DFT results

Ti12Zr4Cs8O35Te (P1) | DFT-r2SCAN | modulus of rigidity (G): 26 GPa | elastic modulus: 66 GPa
RuSn11Li8Br32 (P1), (100) face | DFT-r2SCAN | γ_surf: 0.04 J/m²
Ca15Mg(SeO3)16 (P1), (100) surface | DFT-r2SCAN | γ_surf: 0.24 J/m²
TcIn30MgSe40S8 (P1) | r2SCAN+rVV10 | mean atomic volume: 24.9 Å3/atom
PbO2 (Pa-3) | HSE06 with spin-orbit coupling | Eg,dir − Eg (HSE06+SOC): 0.00 eV | HSE06 band gap reduction due to spin-orbit coupling: 0.60 eV
Co3O4 (Fd-3m), transition: Néel | HSE06 fit to orders | MFA antiferromagnetic ordering temperature T_N by total-energy mapping with the HSE06 hybrid functional: 34 K | Curie-Weiss temperature from HSE06 energy mapping: -43 K | magnon bandwidth W from a fit to HSE06 energies of magnetic configurations: 8 meV | spin-wave velocity (HSE06, total-energy mapping): 2.3 km s⁻¹ [measured: Curie-Weiss temperature -110 K (spinel)]
Nb4HoSe8 (P6_3/mmc) | r2SCAN+rVV10 (remark: 4f moments left out; the magnetic order is undecided) | max. atomic moment: 0.09 Bohr magnetons | magnetization: 0.02 T | magnitude of the spin polarisation of the Fermi-level density of states: 21 % | E(lowest non-FM order) − E(FM): 2 meV per magnetic atom
AlGa2Hf (P4/mmm) | DFT-r2SCAN | compression modulus: 108 GPa
VAl2CuN4 (Pmn2_1) | DFT-r2SCAN | net magnetic moment μ: 0.00 μ_B/atom
BeCu2SiSe2S2 (Pc) | DFT-HSE06 | calculated band-gap energy: 2.92 eV
half-Heusler CoNbGe | DFT-PBEsol | mean atomic volume: 15.0 Å3/atom
PdNi3B2 (Fmm2), (100) face, slab: large | DFT-r2SCAN | E_ads of H2O (r2SCAN): -0.43 eV
wurtz-kesterite SnZnLi2S4, (101) face | DFT-r2SCAN | γ_surf: 0.52 J/m²
IrAgTe4 (P2/m) | r2SCAN+rVV10 | mean atomic volume: 26.4 Å3/atom
SnHfO3 (R-3) | DFT-HSE06 | calculated band-gap energy: 3.30 eV
Cu2Cr3IrSe8 (P4332) | DFT-r2SCAN | D_calc: 6.61 g/cm³ | decomposition energy (negative if stable): 5 meV atom⁻¹ | cohesive energy (E_coh): 3.88 eV per atom | DOS at EF: 0.38 per eV per atom
monoclinic Ga2Se3 | r2SCAN+rVV10 | D_calc: 5.08 g/cm³ | decomposition energy (negative if stable): -24 meV atom⁻¹ | cohesive energy (E_coh): 3.53 eV per atom [measured: Ga2Se3 (phase not stated): cohesive energy 3.37 eV per atom (heats of formation)]
Sc2As (Ccce) | DFT-r2SCAN | modulus of rigidity (G): 51 GPa | elastic modulus: 127 GPa
Sr3NTe (Pm-3m) | DFT-r2SCAN | mean atomic volume: 28.1 Å3/atom
MnO2 (Pnma) | r2SCAN+rVV10 | net magnetic moment μ: 0.00 μ_B/atom
Fe2Ga2S5 (P-3m1) | r2SCAN+rVV10 | area-normalized exfoliation energy: 17.0 meV/Å²
C (Immm), (101) face | r2SCAN+rVV10 | EA (semi-local DFT): 4.47 eV | semi-local DFT ionization potential (IP): 5.40 eV [measured: C (diamond, Fd-3m): electron affinity -1.3 eV (hydrogen-terminated surface); C60 (fullerite, Fm-3m): ionisation energy 6.2 eV (UPS)]
AgLa15O24 (I4/m), (111) face | DFT-r2SCAN | γ_surf: 0.81 J/m²
Rh3Ca2Si (R-3m) | DFT-r2SCAN | mean atomic volume: 17.1 Å3/atom
ZnWTi2 (Fm-3m) | DFT-r2SCAN | modulus of rigidity (G): 58 GPa | elastic modulus: 154 GPa
Co15Pt5Cu7Ge (P-3m1) | DFT-r2SCAN | mean atomic volume: 12.0 Å3/atom
Co8V5Ti3Li3Ge8 (R3m), (11-20) face, spin-unpolarized | DFT-r2SCAN (remark: may be polar) | γ_surf: 2.32 J/m²
Ga2SrP2 (R-3m) | r2SCAN+rVV10 | compression modulus: 69 GPa
Li2VO3(OH) (P21) | DFT-HSE06 | calculated min. direct gap: 5.50 eV
Bi2AuPtLa2 (P-3m1) | r2SCAN+D4 | net magnetic moment μ: 0.00 μ_B/atom
MoSc23TeSe23S24 (P1) | DFT-r2SCAN | D_calc: 4.11 g/cm³ | decomposition energy (negative if stable): 100 meV atom⁻¹ | cohesive energy (E_coh): 4.82 eV per atom
Hf6YbO10N2 (P1) | DFT-HSE06 | calculated band-gap energy: 1.81 eV